formula & space group & case & functional & work function [eV] \\
\hline
Ba2N & R-3m & (11-20) surface, 9.9 Å film & LDA & 2.33 \\
B₄HfZr & P6/mmm & (11-20) slab, 7.9 Å thin film & HISS+SOC & 4.25 \\